Simulation summary

crystal, space group, case, method, remark, result
silicon, "Fd-3m, cubic", "substitutional Bi on the Si site at the 90° Shockley partial dislocation, Burgers vector 1/6⟨112⟩, line along ⟨110⟩, glide plane (111), core structure: glide set, with the single-period reconstruction, one defect per 15.4 Å of line", HSE06 on r²SCAN geometries, the same calculation in r2SCAN missed its lab check, "segregation energy to the dislocation with EF at VBM + 0.1 eV, sign chosen so that positive means attraction 0.45 eV; segregation energy to the dislocation with EF at VBM + 0.98 eV, sign chosen so that positive means attraction 0.66 eV"
zinc telluride, "F-43m, cubic", "Zn-site Cd at the 30° Te-core Shockley partial, b = 1/6⟨112⟩, ξ ∥ ⟨110⟩, slip plane (111), lowest-energy core configuration found, one defect every 17.3 Å along the line", r²SCAN, this method missed its lab check in Si, "segregation energy to the dislocation for charge state 0, sign chosen so that positive means attraction 0.19 eV"
gallium phosphide, "F-43m, cubic", "Li_i at the P core of the full 60° dislocation, Burgers vector 1/2⟨110⟩, line along ⟨110⟩, glide plane (111), core structure: glide set, with a 5/7 ring and a single period, one defect per 15.4 Å of line", HSE06 on r²SCAN geometries, "the same calculation in r2SCAN missed its lab check in Si; includes the potential of a charged line, which depends on the cell", "segregation energy to the dislocation with EF at VBM + 0.68 eV, sign chosen so that positive means attraction 0.79 eV; segregation energy to the dislocation with EF at VBM + 1.51 eV, sign chosen so that positive means attraction 0.79 eV"
germanium, "Fd-3m, cubic", "interstitial Cl at the perfect screw dislocation, Burgers vector 1/2⟨110⟩, line along ⟨110⟩, core structure: glide set, reconstructed with a double period, one defect per 16.1 Å of line", r²SCAN, "this method missed its lab check in Si; the clean core has a lower form, which was corrected for; the clean dislocation would itself be charged", "segregation energy to the dislocation for charge state +1, sign chosen so that positive means attraction 2.50 eV"
gallium nitride, "P6_3mc, hexagonal", "Y_Ga at an a-type edge threading dislocation, Burgers vector 1/3⟨11-20⟩, line along [0001], glide plane (1-100), core structure: 8 ring, one defect per 10.4 Å of line", HSE06 on r²SCAN geometries, "the same calculation in r2SCAN missed its lab check in Si; the clean core has a lower form, which was corrected for; the core shifts or is rebuilt, so it depends on the defects' spacing", "segregation energy to the dislocation with EF at VBM + 0.65 eV, sign chosen so that positive means attraction 3.05 eV; segregation energy to the dislocation with EF at VBM + 2.84 eV, sign chosen so that positive means attraction 3.05 eV"
aluminum antimonide, "F-43m, cubic", "Sb-site O at the 90° Al-core Shockley partial, Burgers vector 1/6⟨112⟩, line along ⟨110⟩, glide plane (111), core structure: glide set, with the double-period reconstruction, one defect per 17.5 Å of line", HSE06 on r²SCAN geometries, "the same calculation in r2SCAN missed its lab check in Si; the core shifts or is rebuilt, so it depends on the defects' spacing; includes the potential of a charged line, which depends on the cell", "segregation energy to the dislocation with EF at VBM + 0.37 eV, sign chosen so that positive means attraction 1.36 eV; segregation energy to the dislocation with EF at VBM + 1.15 eV, sign chosen so that positive means attraction 0.97 eV"
gallium arsenide, "F-43m, cubic", "Mg substituting for Ga at the Ga core of an intrinsic (vacancy-type) Frank partial, b = 1/3⟨111⟩, line direction ⟨110⟩, stacking fault on (111), lowest-energy core structure found, one defect per 16.0 Å of dislocation line", r²SCAN, "this method missed its lab check in Si; includes the potential of a charged line, which depends on the cell", "segregation energy to the dislocation for charge state -1, sign chosen so that positive means attraction 0.68 eV"
aluminum arsenide, "F-43m, cubic", "Mn_Al at the Al core of the 30° Shockley partial dislocation, Burgers vector 1/6⟨112⟩, line along ⟨110⟩, glide plane (111), core structure: glide set, with its core atoms paired along the line, one defect per 16.1 Å of line", r²SCAN, "this method missed its lab check in Si; includes the potential of a charged line, which depends on the cell", "dislocation binding energy with the Fermi level at the middle of the band gap, positive if attractive, defect charge -1 in the bulk and +1 at the dislocation core 0.46 eV; segregation energy to the dislocation for charge state +1, sign chosen so that positive means attraction 1.84 eV; segregation energy to the dislocation for charge state -1, sign chosen so that positive means attraction 0.06 eV"